Calculated properties

v2-sregTM run on magnesium gold antimonide MgAuSb in P6₃/mmc, hexagonal finished: density of states within about 0.2 eV of the Fermi level = 0.244 states/eV per atom
N12 run on Ni4GeS4Se in R3m finished: volume = 14 Å³/atom
PET-OMat-S (machine-learned potential) run on TiMoSiC₃ in P3m1, trigonal finished: volume = 12 Å³/atom
PBEsol+DMFT run on WIrCoCu in F-43m, at 4 GPa finished: largest lasting moment of a d shell in the paramagnet = 0.641 μB, largest instantaneous moment of a d shell = 1.531 μB, mass enhancement of the quasiparticles = 1.734